DFT results

BiSbTe3, two-dimensional structure, two layers, turned 180°, Te over a deeper Te by LDA → IP 5.07 eV